Simulation summary

Calculations on Ca2Ga6Al [P-3m1] with DFT (r2SCAN) (remark: metallic, and in good metals electrons carry most of the heat) yield a B/G ratio of 1.86, a longitudinal sound velocity of 4.61 km s⁻¹, a transverse acoustic velocity of 2.58 km s⁻¹, an average speed of sound of 2.87 km s⁻¹, a Debye temperature (ΘD) of 318 K and a κph,min of 0.75 W/mK.